Computed values

At the DFT-r2SCAN level, Na4Ag2PSb (Amm2) (remark: doubtful) shows a mean electron mass of 0.31 m_e. At the DFT (LDA) level, Ca2MgAsClI2 (Pm) shows a mean electron mass of 0.32 m_e. At the OFR2 level, KNa$_{2}$Sb (R3m) shows a mean electron mass of 0.11 m_e. According to r2SCAN+D3(BJ)-ATM, FrLaO$_{2}$ (P6$_{3}$/mmc) has a mean electron mass of 0.48 m_e. At the DFT-r2SCAN level, ordered K$_{0.5}$Rb$_{1.5}$AgSb (Pm) shows a mean electron mass of 0.42 m_e. According to DFT (LDA), Rb2SBr4 (I4/mmm) has a mean electron mass of 0.55 m_e. At the DFT-r2SCAN level, Sc4In3N7 (R3m) shows a mean electron mass of 0.57 m_e. At the DFT-PBEsol level, CsNa$_{2}$ScP$_{2}$O$_{8}$ (P-3m1) shows a mean electron mass of 0.97 m_e. According to r2SCAN+D3(BJ)-ATM, Mg$_{2}$TaN$_{3}$ (C2/m) has a mean electron mass of 0.41 m_e. At the DFT-PBEsol level, ordered Zn$_{0.5}$Cd$_{0.5}$Se$_{0.25}$S$_{0.75}$ (P1) shows a mean electron mass of 0.11 m_e. At the DFT-r2SCAN level, B$_{5}$N$_{4}$Sb (I-4) shows a mean electron mass of 0.36 m_e. At the r2SCAN+D3(BJ)-ATM level, K$_{3}$Sc$_{3}$Se$_{2}$STe$_{3}$ (Cm) (remark: doubtful) shows a mean electron mass of 0.70 m_e. According to DFT-r2SCAN, rhombohedral KZn2BO3Br2 (R32) has a mean electron mass of 0.44 m_e. According to DFT-r2SCAN, AuBGeO4 (I-4) has a mean electron mass of 0.37 m_e. According to r2SCAN+D3(BJ), TiTeHI (R3m) has a mean electron mass of 0.88 m_e. According to DFT-PBEsol, Rb2NaRhI2Br4 (C2/m) has a mean electron mass of 1.02 m_e. According to r2SCAN+D3(BJ)-ATM, NaBaSeF (P4/nmm) has a mean electron mass of 0.36 m_e. According to DFT-PBEsol, AlInSSe$_{2}$ (Cc) has a mean electron mass of 0.19 m_e. At the DFT-PBEsol level, SbPO$_{5}$ (P4/nmm) shows a mean electron mass of 0.31 m_e. According to DFT-r2SCAN, Ag$_{2}$POF$_{5}$ (Imm2) has a mean electron mass of 0.58 m_e. According to r2SCAN+rVV10, V$_{2}$RuNiSn$_{2}$ (I-42d) (remark: doubtful: the gap is so narrow that the bands may be inverted) has a mean electron mass of 1.20 m_e. According to TASK, LiScTe$_{2}$ (P-3m1) has a mean electron mass of 0.67 m_e. At the DFT-r2SCAN level, tetragonal CaSnN2 (P4/nmm) shows a mean electron mass of 0.21 m_e. According to SCAN+rVV10, BaPbCdO$_{2}$Cl$_{2}$ (Cm) has a mean electron mass of 0.88 m_e.